Simulation summary

crystal & space group & method & result \\
\hline
VSe₂F₅ & P-1 & r²SCAN+U+rVV10 shifted to the HSE06 gap & n∞ 3.32; ε_inf 11.0; optical anisotropy Δn in the long-wavelength limit 3.162; Δn at 589 nm 2.323; absorption threshold for vertical transitions at α = 1 μm⁻¹ 1.00 eV; calculated offset of the absorption onset above the band gap 0.14 eV \\
PdLi₃ & Fm-3m & DFT (r2SCAN) & bare Drude plasma energy 5.80 eV; position of the lowest plasmon resonance 7.13 eV; −Re(ε)/Im(ε) at a wavelength of 633 nm 1.2; solar absorptivity of the opaque material 28 %; visible transmittance T_vis at a film thickness of 10 nm 43 %; average interband ε₂ between 800 and 2500 nm 23 \\
Bi₂MgCaCs₂ & P-4m2 & r²SCAN+rVV10 & avg. Bader charge (Cs) 0.68 e; avg. Bader charge (Ca) 1.35 e; avg. Bader charge (Mg) 1.40 e; avg. Bader charge (Bi) -2.05 e \\
Ga₂Sr₅N₄ & Cmce & DFT (r2SCAN) & second-order elastic constant C44 39.3 GPa; second-order elastic constant C55 27.5 GPa; second-order elastic constant C66 33.0 GPa \\